DFT results

Within r²SCAN+D3(BJ), InAlTe2S (space group Cm) is found to have an energy of formation of -0.60 eV/atom.
HfZr3CN3 (space group P4mm) was studied in PET-OMat-S (machine-learned potential), where its energy of formation equals -1.62 eV/atom.
Within r²SCAN+D3(BJ), a sheet of Hf2SnSe5Te (space group Cm) (1 layer) is found to have an energy of formation of -1.00 eV/atom.
Ba2MnO3 (space group #15) was studied in r²SCAN+rVV10 (remark: not the ground state; doubtful: it includes the strain energy of another functional's geometry), where its energy of formation equals -2.60 eV/atom.
Within PET-MAD-S 1.6 (machine-learned potential), In2Ir2Sr (space group #129) is found to have an energy of formation of -0.33 eV/atom.
Within r2SCAN meta-GGA, AsSZr (space group #71) is found to have an energy of formation of -1.44 eV/atom.
Within DFT-LDA, AgGaOS (space group #24) (remark: doubtful: it includes the strain energy of another functional's geometry) is found to have an energy of formation of -0.93 eV/atom.
Within vdW-DF3-opt2, Cd2Hg2MgSe10Zn5 (space group #6) (remark: doubtful: it includes the strain energy of another functional's geometry) is found to have an energy of formation of -0.62 eV/atom.
Within HSE06 hybrid DFT, Ga3AlAs3Sb (space group R3m) is found to have an energy of formation of -0.42 eV/atom.
Within optB88-vdW, Co4CrGa3 (space group #123) (remark: doubtful: it includes the strain energy of another functional's geometry) is found to have an energy of formation of -0.15 eV/atom.
Within OFR2, Al2Co3GaIn (space group #12) (remark: doubtful: it includes the strain energy of another functional's geometry) is found to have an energy of formation of -0.24 eV/atom.
CoFeGa (space group #107) was studied in HSE06 hybrid DFT (remark: doubtful: it includes the strain energy of another functional's geometry), where its energy of formation equals -0.13 eV/atom.
PtSe8Sn2Ta (space group #156) was studied in r²SCAN+rVV10, where its energy of formation equals -0.53 eV/atom.
Within rev-vdW-DF2, MnMoTa2 (space group #123) (remark: doubtful: it includes the strain energy of another functional's geometry) is found to have an energy of formation of -0.19 eV/atom.
Within HSE06 hybrid DFT, BeGe2N4Zn (space group #40) (remark: doubtful: two programs disagree under PBEsol) is found to have an energy of formation of -0.40 eV/atom.
Ag3CuSr4Zn2 (space group #8) was studied in MACE-MPA-0 (machine-learned potential), where its energy of formation equals -0.23 eV/atom.
Al2As2B2PSb (space group #1) was studied in DFT (PBEsol) (remark: doubtful: it relaxed to a cell whose proportions differ from the given one's by over 8%), where its energy of formation equals 0.08 eV/atom.
AlIn2Ir2NiTi3 (space group #38) was studied in r²SCAN+rVV10, where its energy of formation equals -0.67 eV/atom.
Within MACE-MPA-0 (machine-learned potential), As4AuBa4Cu3 (space group #44) is found to have an energy of formation of -0.80 eV/atom.
Within BLYP, NiSn3 (space group #176) (remark: doubtful: it includes the strain energy of another functional's geometry) is found to have an energy of formation of 0.20 eV/atom.
Within SevenNet-0 (machine-learned potential), AgAu5 (space group #189) is found to have an energy of formation of -0.03 eV/atom.
Within HSE06 hybrid DFT, Heusler AlV3 (remark: doubtful: it includes the strain energy of another functional's geometry) is found to have an energy of formation of -0.19 eV/atom.
GeV (space group #198) was studied in rMS-RPBEl (remark: doubtful: it includes the strain energy of another functional's geometry), where its energy of formation equals -0.33 eV/atom.
AlAsGa3P2Sb (space group #1) was studied in rSCAN (remark: doubtful: it includes the strain energy of another functional's geometry), where its energy of formation equals -0.43 eV/atom.